Simulation summary

r²SCAN+rVV10 run on amorphous In71W16Zn13 oxide (remark: a learned potential made the glass; this method failed its lab check; its conductivities tend to be low) finished: 600 K thermal conductivity by the Allen-Feldman (AF) method = 0.806 W/(m·K)
r²SCAN run on a-Fe44B32Co24 (remark: a learned potential made the glass) finished: harmonic heat capacity at 100 K = 0.220 J/(g K), harmonic heat capacity at 150 K = 0.329 J/(g K), harmonic heat capacity at 200 K = 0.401 J/(g K), harmonic heat capacity at 250 K = 0.450 J/(g K), harmonic heat capacity at room temperature = 0.483 J/(g K), harmonic heat capacity at 400 K = 0.524 J/(g K)
r²SCAN with HSE06's shift run on amorphous Sb24Si13Te63 (remark: a learned potential made the glass; this method failed a lab check: Tauc gap, between like materials) finished: calculated Tauc-plot optical bandgap = 0.964 eV
HSE run on non-crystalline Si0.4N0.4O0.2, Cd dopant on a Si site, mean of the individual site values (remark: this method failed its lab check in oxides; a learned potential made the glass) finished: (0/-1) charge transition level above the VBM = 1.71 eV, (0/-1) charge transition level below the CBM = 2.98 eV, (-1/-2) charge transition level above the VBM = 1.60 eV, (-1/-2) charge transition level below the CBM = 3.09 eV
r²SCAN+rVV10 run on non-crystalline Al0.76Hf0.13Zr0.11O0.86N0.51 (remark: a learned potential made the glass) finished: mass density = 4.48 g/cc
r²SCAN+rVV10 run on non-crystalline Si0.82Al0.18O0.38N1.02 (remark: a learned potential made the glass) finished: average BEC of Al = 2.80 e, average BEC of N = -2.34 e, average BEC of O = -1.97 e, average BEC of Si = 3.22 e
HSE run on non-crystalline Si0.3636N0.1818O0.4545, F interstitial, site-averaged, E_F at the VBM, chemical potential referenced to molecular F2 (remark: this method failed its lab check in oxides; a learned potential made the glass; HSE06 spreads holes too much in silica; the carrier often lies away from the defect) finished: ΔH_f of the defect, charge state 0 = -1.41 eV
HSE run on non-crystalline Sr0.2Ti0.2O0.6, Cl interstitial (remark: this method missed its lab check; a learned potential made the glass; only 2 of 6 sites gave a value) finished: std. dev. over sites, vertical level vs. VBM, 0 → +1 = 0.36 eV